| compound | symmetry | case | theory | remark | total magnetisation (charge state 0) [Bohr magnetons] |
|---|---|---|---|---|---|
| zinc-blende InP | F-43m | Cd on In's site next to a vacancy of In | HSE06 | Cd_In–v_In(0) can rearrange into a lower defect; the host may rearrange around Cd_In–v_In(0); Cd_In–v_In can rearrange into a lower defect | 0 |